Calculated properties

Within derived from harmonic phonons (r2SCAN+U, with PBEsol+U's Born charges), CrLiF₄ (Cmmm, #65) is found to have a harmonic heat capacity per volume at 298 K by r2SCAN+U of 3.12 MJ/(m³·K).
Within derived from harmonic phonons (r2SCAN+U, with PBEsol+U's Born charges), monoclinic LiMnO2 (C2/m) is found to have a harmonic heat capacity per volume at 298 K by r2SCAN+U of 3.44 MJ/(m³·K).
Within derived from harmonic phonons (r2SCAN+U, with PBEsol+U's Born charges), Fe₇ZnO₈ (P1̄, #2) is found to have a harmonic heat capacity per volume at 298 K by r2SCAN+U of 3.41 MJ/(m³·K).
MnLi₄OF₄ (I4/mmm, #139) was studied in derived from harmonic phonons (r2SCAN+U, with PBEsol+U's Born charges), where its harmonic heat capacity per volume at 298 K by r2SCAN+U equals 3.83 MJ/(m³·K).